crystal	symmetry	case	theory	remark	defect formation enthalpy ΔHf [eV]
Ca2InBi5	I4/mmm	neutral Bi vacancy (next to 8 Bi and 4 Ca), 32-atom cell, from the pure elements	DFT (r2SCAN)	-	-0.02
YAg7Al5	C2	neutral Al-on-Ag antisite (next to 5 Ag, 5 Al and 2 Y), 26-atom cell, from the pure elements	optB88-vdW	doubtful: it includes the strain energy of another functional's geometry	0.23
La-Ru-Ni compound La2Ru3Ni	R-3m	neutral nickel monovacancy, 24-atom cell, from the pure elements	hybrid DFT (HSE06)	doubtful: it includes the strain energy of another functional's geometry	1.53
W3MoGe4Si4	P4mm	neutral molybdenum monovacancy, 48-atom cell, from the pure elements	hybrid DFT (HSE06)	doubtful: it includes the strain energy of another functional's geometry	4.11
Cd6HgS3Te4	R3m	neutral sulfur monovacancy (site 3 of 3), 42-atom cell, from the pure elements	hybrid DFT (HSE06)	doubtful: it includes the strain energy of another functional's geometry	2.87
In2SnGeTe4	P2/m	neutral Ge-on-In antisite (site 2 of 2), 32-atom cell, from the pure elements	DFT (r2SCAN)	-	0.76
Al3As2Sb	P1	neutral aluminum monovacancy (site 5 of 6), 24-atom cell, from the pure elements	DFT-LDA	doubtful: it includes the strain energy of another functional's geometry	3.88
Cd5ZnS5Te	Cm	neutral sulfur monovacancy (site 5 of 5), 36-atom cell, from the pure elements	BEEF-vdW	doubtful: it includes the strain energy of another functional's geometry	2.33
cesium osmium oxide Cs3OsO4	I4/mmm	neutral cesium monovacancy (8-fold site), 32-atom cell, from the pure elements	WC	doubtful: it includes the strain energy of another functional's geometry	2.26
ordered Sn0.5Ge0.5	P-4m2	neutral copper at an interstitial site, 32-atom cell, Ge-rich	r²SCAN+rVV10	doubtful: it includes the strain energy of another functional's geometry	1.30
Ta2WAl	P4/mmm	neutral Ta-on-W antisite, 32-atom cell, from the pure elements	OFR2	doubtful: it includes the strain energy of another functional's geometry	-0.06
ordered CdS0.25Se0.75	C2/m	neutral hydrogen at an interstitial site, 32-atom cell, from the pure elements	DFT (r2SCAN)	-	0.77
titanium zinc oxide Ti3ZnO	Cmcm	neutral zinc monovacancy, 30-atom cell, from the pure elements	hybrid DFT (HSE06)	doubtful: it includes the strain energy of another functional's geometry	2.28
ordered In0.6Al0.4Sb	Cm	neutral aluminum antisite on the indium site (site 1 of 2), 30-atom cell, from the pure elements	DFT (r2SCAN)	-	-0.03
Ag3SbTe4	C2/m	neutral tellurium monovacancy (next to 5 Ag and 1 Sb), 24-atom cell, from the pure elements	DFT (r2SCAN)	-	0.88
hafnium niobium titanium carbide HfNbTi3C5	I4mm	neutral titanium monovacancy (site 2 of 3), 50-atom cell, from the pure elements	r²SCAN+D3(BJ)	doubtful: the cell's symmetry or starting geometry may have kept it from a lower structure	9.08
tantalum ruthenium nickel silicide Ta2RuNiSi2	R3m	neutral ruthenium monovacancy, 24-atom cell, from the pure elements	SevenNet-0 (machine-learned potential)	-	0.43
hafnium tantalum vanadium germanide HfTaV2Ge2	P4mm	neutral tantalum monovacancy, 24-atom cell, from the pure elements	DFT-LDA	doubtful: it includes the strain energy of another functional's geometry	2.82
Nb-Pt-Ga compound NbPt6Ga	P4/mmm	neutral platinum monovacancy (next to 4 Ga and 8 Pt), 32-atom cell, from the pure elements	PET-OMAD-S (machine-learned potential)	-	1.43
Se	P2_12_12_1	neutral single vacancy (site 2 of 4), 32-atom cell, from the pure elements	PET-MAD-S 1.6+D3(BJ) (machine-learned potential)	-	0.13
Sr-Mg-Zn compound SrMg2Zn9	C2/m	neutral zinc antisite on the magnesium site, 36-atom cell, from the pure elements	PET-MAD-S 1.6 (machine-learned potential)	-	0.78
α-NbO2	-	neutral oxygen monovacancy (site 2 of 4), 48-atom cell, O-rich	DFT (r2SCAN)	-	6.28
sodium cadmium tin chloride Na2CdSnCl6	R3	neutral native chlorine interstitial, 40-atom cell, from the pure elements	DFT-LDA	doubtful: it includes the strain energy of another functional's geometry	0.13
magnesium cadmium selenide MgCd2Se3	Cm	neutral selenium monovacancy (site 6 of 6), 24-atom cell, from the pure elements	DFT (PBEsol)	doubtful: it relaxed to a cell whose proportions differ from the given one's by over 8%	2.88